First-principles data

compound; symmetry; system; theory; result
C3H6N10O3; P1; at 6 gigapascals; r2SCAN+D3(BJ); relative volume variation -15.82 %
IrCo5Ni; Cmmm; biaxially strained by +3% in the (100) plane; DFT (r2SCAN); "electronic DOS in a window of about ±0.4 eV centered on the Fermi energy 0.933 states/eV per atom; electron spin polarization in an energy window around EF -52.91 %; largest atomic spin magnetic moment 2.030 μB"
Sn2Hg6Se6TeS; Imm2; -; BLYP; calculated Eg 0.00 eV
C4H12Br4FeP; F-43m; at 2 gigapascals; LDA+U; calculated Eg 1.65 eV